Calculated properties

Calculations on MgTi5 in P-6m2, #187 with hybrid DFT (HSE06) yield a calculated E_gap of 0.00 eV.

With DFT (r2SCAN), we obtain for ZnSnPSb in Cc, #9 an effective mass of electrons of 0.05 m_0.

Calculations on a neutral Al-on-P antisite in Al4PAs3 in Pm (32-atom cell) with DD-RSH-CAM yield a calculated largest gap near EF of 0.807 eV, a net spin magnetic moment per cell of 2 μB and a largest single-site spin moment (m_max) of 0.213 μB.

With DFT (r2SCAN), we obtain for RhSnPb in Ima2 an atomic volume of 20.9 Å^3/atom.

With HISS, we obtain for the (010) surface of MgPt2Si2 in C2/m, #12 (film thickness 10.3 Å) a calculated E_gap of 0.00 eV.

Calculations on the (10-10) surface of ScPtNiGa in P63mc, #186 (film thickness 3.6 Å) with HISS+SOC (remark: doubtful: it includes the strain energy of another functional's geometry) yield a surface formation energy of 2.17 J m-2.

With PET-MAD-S 1.6 (machine-learned potential), we obtain for BaSiF6 in Fm-3m, #225 a formation energy from the elements of -3.77 eV/atom. In the lab, BaSiF6 (R-3m) shows a formation enthalpy of -2894 kJ/mol (298 K).

With PBEsol+D3(BJ), we obtain for Sr2Ca2MgIn3 in R3m, #160 a DOS within ~0.4 eV of EF of 0.576 states/eV per atom.

With TM, we obtain for Tl substituting for In (site 2 of 2) in Mg12RhIn3 in P4/mmm (1 in 6) a DOS within ~0.4 eV of EF of 0.440 states/eV per atom.

With hybrid DFT (HSE06), we obtain for the (100) surface of HfAg3 in P4/nmm (6.4 Å film) a calculated E_gap of 0.00 eV.

Calculations on B substituting for C in Hf4SiC2 in P21/m (1 in 8) with DFT-PBEsol yield a DOS within ~0.4 eV of EF of 0.424 states/eV per atom.

With r²SCAN+SOC, we obtain for a neutral La vacancy in BaCaLa in P4/nmm (24-atom cell, from the pure elements) a defect formation energy of 1.29 eV.